rhombohedral AcGaO3 in R-3c, No. 167 | r2SCAN | magnetization M 0.00 μB per atom